When sodium tetraiodoindate in I-4, #82 is calculated with r2SCAN+rVV10, the calculated density is 3.97 g/cc, the decomposition energy (negative if stable) is 45 meV per atom and the atomization energy per atom is 2.45 eV per atom.